DFT results

| Formula | Symmetry | System | Theory | Remark | Result |
|---|---|---|---|---|---|
| Sc2PdGa3 | P63/mmc | - | SOGGA | - | density of states within about 0.4 eV of the Fermi level 0.779 states/eV per atom |
| (001)-oriented Ta2RuSi2 surface | C2/m | slab thickness = 7.9 Å | DFT-r2SCAN | - | work function 4.2 eV |
| Ti3WAl2C2 | P3m1 | zirconium substitutional on titanium (ZrTi) (site 2 of 3), 1 of 12 replaced | AM05 | - | density of states within about 0.4 eV of the Fermi level 0.387 states/eV per atom |
| Cu2SnS2Se | Cmc21 | - | PET-OMAD-S (machine-learned potential) | - | formation energy -0.3 eV per atom |
| (10-10)-oriented Ru5Ir surface | P-62m | slab thickness = 8.1 Å | DFT-PBEsol | - | density of states within about 0.2 eV of the Fermi level 1.455 states/eV per atom |
| (010)-oriented Ga3NPAs surface | Imm2 | slab thickness = 7.4 Å | MS2 | doubtful: the gap is so narrow that the bands may be crossed or inverted | calculated smallest direct gap 0.116 eV |
| Fe6CoPt | P4/mmm | - | WC | doubtful: it includes the strain energy of another functional's geometry | formation energy 0.0 eV per atom |
| (10-10)-oriented Ti2Al surface | P63/mmc | slab thickness = 15.6 Å | DFT-HSE06 | - | density of states within about 0.2 eV of the Fermi level 0.777 states/eV per atom |
| (100)-oriented CoPTe surface | Pmn21 | slab thickness = 7.2 Å | DFT-r2SCAN | - | density of states within about 0.2 eV of the Fermi level 0.466 states/eV per atom |
| (100)-oriented CoPt2Ni surface | I4/mmm | slab thickness = 5.7 Å | DFT-PBEsol | - | magnetic moment 0.9 μB per atom |
| thortveitite (scandium pyrosilicate) | - | chromium substitutional on silicon (CrSi), 1 of 8 replaced | DFT-HSE06 | - | substitution energy 3.5 eV |
| BiNiF6 | R-3 | cadmium substitutional on nickel (CdNi), 1 of 4 replaced | MS0 | doubtful | spin polarisation near the Fermi level 21.07 %; net spin moment of the cell 2 μB |